According to r2SCAN+rVV10, a neutral Y atom on Ga's site in clean (11$\bar{2}$0) surface of GaN (slab model with a 1.14 nm² lateral cell) has a mean Y–host bond length with Y in the top atomic layer of 2.18 Å, an average yttrium–host bond length (yttrium in the second atomic layer) of 2.21 Å, an avg. Y-host bond length (Y in atomic layer 3) of 2.20 Å, a fourth-layer mean Y–host bond length of 2.19 Å and a mean length of the Y atom's bonds to the host in the fifth atomic layer of 2.19 Å.